Relaxed structures from a DFT study of C on Ga's site at the Ga core of the perfect 60° dislocation in GaAs (F-43m)

They can include metastable forms and reference structures, such as a clean host or a free molecule. Learned potentials proposed many of the starting structures, and made any amorphous part.

The defect in the dipole's cell (As288CGa287, charge +1), relaxed in r2SCAN:
576
Lattice="18.9511 -19.7375 -0.8986 22.6495 19.7375 0.508 0 0 16.0337" pbc="T T T"
As 24.834 -0.422 -0.234
As 23.024 -3.701 0.011
Ga 18.334 -2.888 -0.002
Ga 25.329 -2.86 0.011
Ga 23.188 -6.166 0.141
As 16.098 -3.769 0.086
As 20.635 -16.86 0.213
Ga 23.021 -16.029 0.209
As 23.191 -13.562 0.237
As 25.609 -10.275 0.231
Ga 20.936 -9.449 0.223
As 20.882 -6.988 0.163
As 27.961 -6.917 0.205
Ga 16.258 -6.213 0.224
As 30.342 -3.432 0.182
Ga 16.142 -16.028 0.268
As 16.287 -13.577 0.329
Ga 25.556 -12.769 0.252
Ga 18.593 -12.736 0.267
As 18.63 -10.281 0.268
Ga 27.955 -9.441 0.271
Ga 30.301 -5.994 0.271
Ga 14.04 -9.526 0.388
As 13.998 -7.094 0.39
Ga 11.647 -3.025 0.416
As 11.139 -0.651 0.385
As 11.739 -10.363 0.512
Ga 32.875 -2.757 0.49
Ga 9.477 -6.376 0.622
As 7.168 -7.067 0.727
As 9.473 -3.995 0.747
As 40.426 -0.438 0.667
As 33.536 -0.338 0.745
Ga 35.939 0.435 0.693
As 36.483 2.86 0.843
Ga 5.173 -2.867 0.878
C 32.096 3.97 1.045
Ga 34.418 6.953 0.963
As 5.708 -0.449 1.075
Ga 8.135 0.324 1.068
Ga 1.198 0.441 1.05
As 8.82 2.738 1.139
As 30.186 3.258 1.104
As 32.125 6.016 1.061
Ga 27.552 7.084 1.238
Ga 29.819 10.264 1.165
Ga 11.359 3.446 1.266
As 11.316 6 1.25
Ga 13.652 6.921 1.326
As 13.658 9.446 1.274
As 27.521 9.499 1.257
Ga 16 10.275 1.348
Ga 25.332 13.588 1.341
Ga 25.458 3.751 1.413
As 18.405 6.154 1.406
As 25.311 6.192 1.35
Ga 20.71 6.985 1.401
As 20.668 9.447 1.375
Ga 22.971 10.284 1.351
As 23.027 12.739 1.381
As 16.062 12.767 1.354
Ga 18.424 13.557 1.398
As 25.503 16.038 1.421
As 14.448 -0.549 1.546
As 16.257 2.833 1.461
As 23.227 2.863 1.501
Ga 18.559 3.688 1.49
As 18.622 16.022 1.461
Ga 20.998 16.863 1.468
As 21.371 -0.437 1.747
As 28.316 -0.289 1.747
Ga 16.677 0.383 1.667
Ga 23.626 0.425 1.728
As 19.525 -3.715 2.024
Ga 21.8 -2.878 1.984
Ga 30.322 0.97 1.996
As 26.626 -3.623 2.058
Ga 14.934 -2.935 2.072
Ga 28.975 -2.734 2.113
Ga 19.533 -16.02 2.229
Ga 22.047 -12.732 2.243
As 22.101 -10.264 2.229
Ga 24.432 -9.445 2.224
As 17.425 -7.011 2.228
As 24.402 -6.964 2.16
Ga 19.704 -6.168 2.158
Ga 26.731 -6.117 2.184
As 17.191 -16.883 2.265
As 19.714 -13.562 2.265
Ga 15.206 -12.713 2.345
As 29.12 -10.319 2.293
Ga 17.489 -9.453 2.274
As 31.477 -6.884 2.306
As 15.202 -10.288 2.376
Ga 12.871 -6.277 2.41
As 12.753 -3.864 2.397
Ga 10.639 -9.538 2.538
Ga 33.852 -6.118 2.456
As 34.014 -3.628 2.509
As 10.615 -7.14 2.595
Ga 36.454 -2.864 2.571
As 36.974 -0.433 2.695
Ga 39.356 0.42 2.682
Ga 32.594 0.783 2.723
As 33.049 3.225 2.706
Ga 6.079 -6.22 2.755
Ga 8.462 -3.102 2.793
Ga 35.415 3.837 2.789
As 6.161 -3.788 2.857
As 2.267 -0.417 3.049
As 35.56 6.235 2.951
As 9.047 -0.734 3.095
Ga 4.648 0.429 3.078
As 5.199 2.858 3.11
Ga 7.651 3.615 3.139
Ga 28.834 3.929 3.146
Ga 31.003 7.025 3.072
As 30.985 9.443 3.111
As 7.76 6.108 3.162
As 28.705 6.32 3.227
Ga 10.14 6.887 3.234
As 12.67 2.701 3.309
As 24.111 9.46 3.347
Ga 12.488 10.318 3.258
Ga 26.391 10.308 3.278
As 26.426 12.741 3.328
Ga 13.149 0.229 3.43
As 26.659 2.928 3.389
Ga 14.991 3.634 3.423
As 14.879 6.122 3.354
As 21.883 6.163 3.41
Ga 17.205 6.969 3.397
Ga 24.158 7.013 3.36
As 17.178 9.449 3.362
Ga 19.507 10.267 3.381
As 19.571 12.733 3.4
Ga 21.9 13.565 3.396
Ga 24.433 16.888 3.442
As 19.775 2.861 3.519
Ga 22.048 3.708 3.49
As 22.097 16.023 3.463
As 17.904 -0.445 3.719
Ga 20.163 0.413 3.71
Ga 27.061 0.513 3.712
As 24.841 -0.422 3.77
As 23.025 -3.702 4.017
Ga 18.341 -2.878 4.006
Ga 25.33 -2.86 4.019
Ga 23.187 -6.167 4.148
As 16.105 -3.753 4.095
As 20.634 -16.862 4.224
Ga 23.02 -16.031 4.22
As 23.191 -13.562 4.247
As 25.61 -10.274 4.239
Ga 20.931 -9.451 4.23
As 20.88 -6.989 4.169
As 27.962 -6.913 4.212
Ga 16.273 -6.192 4.232
As 30.34 -3.418 4.191
Ga 16.063 -16.029 4.252
As 16.273 -13.58 4.337
Ga 25.556 -12.768 4.261
Ga 18.583 -12.739 4.275
As 18.624 -10.284 4.274
Ga 27.956 -9.438 4.277
Ga 30.302 -5.986 4.277
Ga 14.076 -9.476 4.398
As 14.016 -7.057 4.399
Ga 11.648 -3.029 4.422
As 11.139 -0.654 4.39
As 11.79 -10.285 4.522
Ga 32.863 -2.694 4.484
Ga 9.479 -6.381 4.627
As 7.174 -7.085 4.721
As 40.423 -0.436 4.68
As 33.486 -0.24 4.723
Ga 35.904 0.46 4.697
As 9.474 -3.999 4.751
As 36.363 2.889 4.804
Ga 5.172 -2.866 4.887
Ga 32.116 3.992 4.948
Ga 34.453 7.052 4.977
As 5.705 -0.449 5.085
Ga 8.131 0.323 5.077
Ga 1.196 0.44 5.061
As 8.818 2.737 5.149
As 29.909 3.093 5.139
As 32.139 6.367 5.078
Ga 29.83 10.238 5.151
Ga 11.359 3.448 5.275
As 11.316 6.001 5.259
Ga 13.652 6.923 5.335
Ga 27.553 7.081 5.257
As 13.658 9.447 5.283
As 27.526 9.495 5.262
Ga 25.478 3.749 5.401
As 18.406 6.157 5.416
As 25.313 6.189 5.357
Ga 20.711 6.987 5.411
As 20.669 9.448 5.386
Ga 16.001 10.277 5.359
Ga 22.972 10.285 5.361
As 23.027 12.74 5.391
As 16.063 12.77 5.365
Ga 18.424 13.561 5.408
Ga 25.332 13.588 5.35
As 25.502 16.039 5.431
As 16.259 2.835 5.47
As 23.239 2.865 5.499
Ga 18.56 3.69 5.498
As 18.619 16.026 5.472
Ga 20.996 16.865 5.478
As 14.451 -0.544 5.554
Ga 16.68 0.386 5.675
Ga 23.629 0.426 5.732
As 21.373 -0.437 5.753
As 28.274 -0.357 5.77
As 19.527 -3.714 6.031
Ga 21.802 -2.878 5.992
As 26.607 -3.655 6.068
Ga 14.937 -2.928 6.081
Ga 28.949 -2.771 6.127
Ga 30.271 0.89 6.085
Ga 19.503 -16.022 6.224
Ga 22.039 -12.737 6.249
As 22.094 -10.27 6.236
Ga 24.425 -9.455 6.232
As 17.427 -7.01 6.236
As 24.392 -6.977 6.168
Ga 19.706 -6.168 6.166
Ga 26.718 -6.137 6.193
As 17.147 -16.875 6.252
As 19.705 -13.565 6.272
As 29.119 -10.317 6.301
Ga 17.491 -9.455 6.284
As 31.476 -6.877 6.313
Ga 15.187 -12.721 6.356
As 15.205 -10.29 6.385
Ga 12.876 -6.263 6.421
As 12.754 -3.852 6.409
Ga 10.645 -9.519 6.55
Ga 33.847 -6.094 6.455
As 34.003 -3.594 6.504
As 10.619 -7.124 6.607
Ga 36.446 -2.846 6.577
As 36.953 -0.414 6.696
Ga 39.338 0.426 6.687
Ga 6.084 -6.229 6.754
Ga 8.466 -3.104 6.798
Ga 32.571 0.757 6.807
As 6.166 -3.795 6.859
As 33.157 3.11 6.949
Ga 35.447 3.8 6.875
As 35.545 6.218 6.957
As 9.052 -0.736 7.1
As 2.263 -0.416 7.062
Ga 4.646 0.425 7.091
As 5.193 2.855 7.122
Ga 7.648 3.614 7.149
Ga 30.994 7.118 7.107
Ga 28.765 3.903 7.164
As 7.759 6.108 7.171
As 28.72 6.308 7.232
Ga 10.14 6.888 7.242
As 30.971 9.514 7.155
As 12.673 2.705 7.318
Ga 12.488 10.323 7.265
Ga 26.397 10.306 7.286
As 26.43 12.739 7.335
Ga 13.15 0.234 7.436
As 26.605 2.914 7.425
Ga 14.996 3.637 7.433
As 14.881 6.124 7.363
As 21.885 6.161 7.418
Ga 17.207 6.972 7.407
Ga 24.16 7.009 7.368
As 17.179 9.453 7.373
As 24.117 9.456 7.354
Ga 19.509 10.269 7.391
As 19.57 12.736 7.411
Ga 21.901 13.568 7.407
As 19.78 2.86 7.524
Ga 22.055 3.706 7.492
As 22.094 16.026 7.474
Ga 24.432 16.889 7.452
As 17.906 -0.444 7.726
Ga 20.165 0.413 7.717
Ga 27.042 0.497 7.722
As 24.825 -0.434 7.782
As 23.019 -3.709 8.027
Ga 18.342 -2.878 8.014
Ga 25.323 -2.871 8.028
As 16.106 -3.752 8.102
As 20.604 -16.858 8.229
Ga 23.002 -16.031 8.225
As 25.606 -10.279 8.247
Ga 20.932 -9.453 8.239
As 20.878 -6.992 8.179
As 27.958 -6.921 8.222
Ga 16.275 -6.191 8.24
Ga 23.184 -6.173 8.157
As 30.334 -3.432 8.204
Ga 16.101 -16.032 8.291
As 16.274 -13.579 8.346
As 23.184 -13.564 8.254
Ga 25.552 -12.772 8.269
Ga 18.58 -12.739 8.284
As 18.626 -10.284 8.284
Ga 27.953 -9.443 8.286
Ga 30.298 -5.991 8.288
Ga 14.076 -9.475 8.404
As 14.018 -7.055 8.407
Ga 11.648 -3.019 8.434
As 11.14 -0.644 8.402
As 11.792 -10.285 8.53
Ga 32.865 -2.722 8.516
Ga 9.48 -6.372 8.639
As 7.168 -7.056 8.744
As 40.406 -0.426 8.688
Ga 35.901 0.453 8.721
As 9.475 -3.991 8.763
As 33.489 -0.295 8.773
Ga 5.179 -2.879 8.895
As 36.435 2.874 8.864
Ga 32.131 3.977 9.037
Ga 34.451 7.051 8.981
As 5.714 -0.458 9.091
Ga 8.14 0.321 9.085
Ga 1.182 0.442 9.069
As 29.907 3.099 9.146
As 32.139 6.36 9.079
As 8.822 2.737 9.156
Ga 29.817 10.278 9.183
Ga 11.361 3.448 9.283
As 11.317 6.002 9.267
Ga 13.653 6.925 9.342
Ga 27.561 7.075 9.253
As 13.657 9.451 9.29
As 27.526 9.493 9.273
Ga 25.449 3.745 9.427
As 18.409 6.155 9.424
As 25.316 6.188 9.367
Ga 20.713 6.984 9.419
As 20.673 9.446 9.393
Ga 15.997 10.29 9.364
Ga 22.977 10.281 9.368
As 23.032 12.738 9.398
As 16.055 12.788 9.37
Ga 18.419 13.572 9.415
Ga 25.337 13.588 9.356
As 25.506 16.037 9.437
As 16.266 2.836 9.48
As 23.219 2.859 9.519
Ga 18.572 3.689 9.51
As 18.61 16.039 9.479
Ga 20.989 16.872 9.486
As 14.45 -0.543 9.562
Ga 16.681 0.387 9.684
Ga 23.621 0.42 9.743
As 21.366 -0.441 9.764
As 28.274 -0.362 9.775
As 19.524 -3.717 10.041
Ga 21.798 -2.882 10.001
As 26.604 -3.66 10.077
Ga 14.938 -2.928 10.089
Ga 28.945 -2.775 10.135
Ga 30.264 0.897 10.087
As 22.092 -10.272 10.247
Ga 24.424 -9.457 10.241
As 17.425 -7.012 10.245
As 24.39 -6.98 10.177
Ga 19.704 -6.171 10.176
Ga 26.716 -6.141 10.202
As 17.147 -16.876 10.301
Ga 19.503 -16.023 10.252
As 19.704 -13.566 10.282
Ga 22.038 -12.738 10.259
As 29.119 -10.319 10.31
Ga 17.49 -9.457 10.293
As 31.476 -6.882 10.323
Ga 15.185 -12.723 10.364
As 15.204 -10.292 10.392
Ga 12.876 -6.264 10.429
As 12.755 -3.852 10.417
Ga 33.847 -6.099 10.478
As 33.999 -3.601 10.54
Ga 10.645 -9.52 10.556
As 10.62 -7.124 10.616
Ga 36.44 -2.847 10.595
As 36.94 -0.414 10.727
Ga 39.33 0.426 10.707
Ga 6.085 -6.233 10.784
Ga 8.464 -3.105 10.812
Ga 32.558 0.754 10.831
As 6.165 -3.798 10.879
Ga 35.442 3.796 10.895
As 35.543 6.215 10.963
As 9.05 -0.737 11.114
As 2.267 -0.417 11.061
Ga 4.649 0.425 11.09
As 5.195 2.855 11.12
As 33.152 3.106 11.056
Ga 30.994 7.117 11.097
Ga 7.649 3.614 11.152
Ga 28.765 3.904 11.16
As 7.759 6.107 11.178
As 28.721 6.308 11.237
Ga 10.139 6.887 11.25
As 30.972 9.512 11.166
As 12.672 2.702 11.326
Ga 12.487 10.32 11.274
Ga 26.396 10.309 11.292
As 26.429 12.74 11.345
Ga 13.148 0.23 11.445
As 26.608 2.913 11.438
Ga 14.994 3.635 11.439
As 14.88 6.123 11.37
As 21.886 6.16 11.429
Ga 17.206 6.971 11.412
Ga 24.162 7.006 11.376
As 17.178 9.452 11.374
As 24.118 9.455 11.366
Ga 19.508 10.269 11.395
As 19.571 12.736 11.412
Ga 21.901 13.567 11.409
As 19.788 2.861 11.544
Ga 22.067 3.706 11.52
As 22.096 16.025 11.475
Ga 24.434 16.888 11.456
As 17.905 -0.445 11.736
Ga 20.164 0.412 11.728
Ga 27.039 0.495 11.722
As 24.823 -0.436 11.79
As 23.017 -3.71 12.036
Ga 18.341 -2.879 12.023
Ga 25.321 -2.873 12.036
As 16.105 -3.754 12.112
As 20.636 -16.863 12.233
Ga 23.021 -16.032 12.23
Ga 20.929 -9.455 12.249
As 20.876 -6.994 12.189
As 27.959 -6.922 12.23
Ga 16.274 -6.193 12.249
Ga 23.183 -6.175 12.166
As 30.334 -3.433 12.212
Ga 16.061 -16.031 12.33
As 23.19 -13.564 12.261
Ga 25.555 -12.77 12.276
Ga 18.581 -12.742 12.294
As 18.622 -10.287 12.295
As 25.608 -10.278 12.255
Ga 27.954 -9.443 12.295
Ga 30.299 -5.994 12.296
As 16.271 -13.582 12.356
Ga 14.076 -9.477 12.41
As 14.017 -7.058 12.416
Ga 11.648 -3.026 12.443
As 11.14 -0.651 12.412
As 11.791 -10.286 12.537
Ga 32.855 -2.7 12.547
Ga 9.479 -6.38 12.65
As 40.426 -0.437 12.688
Ga 35.876 0.461 12.748
As 7.176 -7.09 12.767
As 9.474 -3.998 12.774
As 33.451 -0.243 12.839
Ga 5.173 -2.867 12.903
As 36.361 2.887 12.927
Ga 34.452 7.051 12.984
As 5.707 -0.449 13.099
Ga 8.134 0.323 13.094
Ga 1.198 0.438 13.072
Ga 32.115 3.992 13.133
As 32.137 6.368 13.081
As 8.819 2.737 13.163
As 29.903 3.095 13.153
Ga 27.551 7.09 13.243
Ga 29.834 10.231 13.217
Ga 11.358 3.447 13.29
As 11.316 6 13.275
As 13.657 9.446 13.299
As 27.525 9.501 13.281
As 18.406 6.155 13.43
As 25.317 6.186 13.379
Ga 13.651 6.922 13.351
Ga 20.711 6.985 13.426
As 20.668 9.447 13.399
Ga 16 10.276 13.371
Ga 22.972 10.284 13.374
As 23.027 12.74 13.405
As 16.063 12.767 13.376
Ga 18.425 13.56 13.421
Ga 25.332 13.588 13.366
As 25.503 16.038 13.445
As 16.258 2.833 13.487
As 23.259 2.867 13.546
Ga 18.56 3.688 13.516
Ga 25.505 3.746 13.466
As 18.621 16.025 13.482
Ga 20.998 16.864 13.491
As 14.449 -0.549 13.572
Ga 16.677 0.383 13.693
As 21.371 -0.437 13.773
As 28.264 -0.373 13.777
Ga 23.627 0.424 13.754
As 19.525 -3.716 14.05
Ga 21.8 -2.879 14.011
As 26.603 -3.66 14.086
Ga 14.934 -2.935 14.099
Ga 28.945 -2.784 14.141
Ga 30.235 0.898 14.113
Ga 19.535 -16.022 14.245
Ga 24.426 -9.455 14.249
As 24.391 -6.978 14.186
Ga 19.704 -6.17 14.185
Ga 26.717 -6.141 14.21
As 17.195 -16.886 14.284
As 19.713 -13.565 14.288
Ga 22.045 -12.736 14.266
As 22.096 -10.27 14.254
As 29.119 -10.319 14.319
Ga 17.488 -9.456 14.305
As 17.424 -7.013 14.254
As 31.477 -6.885 14.331
Ga 15.2 -12.72 14.374
As 15.2 -10.293 14.403
Ga 12.872 -6.274 14.439
As 12.752 -3.862 14.427
Ga 33.854 -6.12 14.475
As 34.019 -3.632 14.527
Ga 10.642 -9.533 14.565
As 10.615 -7.137 14.628
Ga 36.457 -2.864 14.595
As 36.978 -0.434 14.708
Ga 39.359 0.417 14.703
Ga 6.079 -6.222 14.781
Ga 8.463 -3.103 14.818
As 6.162 -3.79 14.882
Ga 32.497 0.798 14.942
Ga 35.387 3.828 14.985
As 35.55 6.229 14.969
As 9.048 -0.735 15.12
As 2.268 -0.417 15.073
Ga 4.649 0.429 15.102
As 5.199 2.858 15.133
Ga 31.01 7.022 15.136
Ga 7.651 3.615 15.163
Ga 28.854 3.954 15.183
As 7.76 6.108 15.187
As 28.702 6.34 15.237
As 30.993 9.44 15.21
As 12.67 2.701 15.334
As 33.014 3.225 15.315
Ga 10.14 6.886 15.259
Ga 12.487 10.318 15.283
Ga 26.39 10.307 15.302
Ga 14.991 3.634 15.447
As 14.879 6.122 15.379
As 21.883 6.161 15.435
Ga 17.205 6.969 15.421
Ga 24.158 7.012 15.382
As 17.178 9.448 15.385
As 24.111 9.459 15.371
Ga 19.507 10.266 15.404
As 19.571 12.732 15.423
As 26.427 12.74 15.353
Ga 21.9 13.565 15.42
Ga 13.148 0.23 15.453
As 19.775 2.857 15.545
As 26.698 2.931 15.493
Ga 22.049 3.705 15.517
As 22.097 16.023 15.486
Ga 24.433 16.888 15.466
As 17.901 -0.452 15.745
Ga 20.16 0.409 15.736
Ga 27.053 0.505 15.735
